crystal, method, remark, result
Fm3̄m MgO(100)/Imma Zn₂SnO₄(010) [spinel (110)] interface, r²SCAN+rVV10 with HSE06 band edges, -, valence band step from Zn₂SnO₄ to MgO -0.66 eV; conduction band step from Zn₂SnO₄ to MgO 3.22 eV
Cmcm CaPtO3(010) on P42/mnm MgF2(100), r²SCAN+rVV10 with HSE06 band edges, -, valence band step from MgF₂ to CaPtO₃ 5.70 eV; conduction band step from MgF₂ to CaPtO₃ -0.83 eV
P4₁2₁2 SiO₂(100)/R3̄m KNdTe₂(101̄4) interface, r²SCAN+rVV10 with HSE06 band edges, 4f levels left out, valence band step from KNdTe₂ to SiO₂ -3.43 eV; conduction band step from KNdTe₂ to SiO₂ 2.54 eV
"InAs/InP₀.₃₁₂₅As₀.₆₈₇₅ heterojunction, pseudomorphic on GaSb(001)", HSE06 + spin-orbit coupling, -, conduction band step from InAs to InP0.3125As0.6875 0.145 eV; valence band step from InP0.3125As0.6875 to InAs 0.065 eV; theoretical E_g(InAs) 0.263 eV; theoretical E_g(InP0.3125As0.6875) 0.472 eV
RuB₂ on a Ge(111) substrate, r²SCAN with HSE06 band edges, this method failed its lab check, n-type Schottky barrier 0.67 eV; p-type Schottky barrier -0.01 eV
I-42d ZnSnAs2(110) on F-43m CuI(110), r²SCAN+rVV10, -, work of separation 0.92 J/m^2; shortest cross-interface distance d_min 2.31 Å; potential step due to the interface dipole 0.13 eV
"Zr2Si on Si(110), with segregated Sn", r²SCAN, -, areal energy density of the interface 0.79 J/m^2
a-B₂Ba₂O₅/4H-SiC insulator-semiconductor interface, r²SCAN with hybrid band edges, a learned potential made the glass, VBO (barrier for holes) 2.432 eV
Fm3̄m Th(110)/F4̄3m LuNiSb(110) interface, r²SCAN+rVV10 with HSE06 band edges, this method failed a lab check: a barrier's change between two metals on one substrate, n-type Schottky barrier 0.22 eV; p-type Schottky barrier 0.13 eV
P6₃/mmc Pm(0001)/P4₁2₁2 SiO₂(101) interface, r²SCAN+rVV10 with HSE06 band edges, this method failed a lab check: a barrier's change between two metals on one substrate; 4f levels left out, n-type Schottky barrier 1.76 eV; p-type Schottky barrier 5.79 eV
P63/mmc Be(0001) on F-43m HfPdSn(110), r²SCAN+rVV10 with HSE06 band edges, this method failed a lab check: a barrier's change between two metals on one substrate, n-type Schottky barrier 0.05 eV; p-type Schottky barrier 0.53 eV
R3̄m Bi₃Se₄(0001)/Ibam SiSe₂(100) interface, r²SCAN+rVV10 with HSE06 band edges, this method failed a lab check: a barrier's change between two metals on one substrate, n-type Schottky barrier 1.01 eV; p-type Schottky barrier 1.65 eV